## C16H4N2S2F6 (P-1)
r2SCAN+rVV10 results
formation enthalpy: -0.33 eV per atom